First-principles data

crystal, symmetry, method, DOS within ~0.4 eV of E_F [states/eV per atom], spin polarization around the Fermi energy [%], maximum site-projected spin moment [Bohr magnetons]
Nb₂MoAl₉, "C2/m, No. 12", HSE06, 0.116, 12.74, 0.556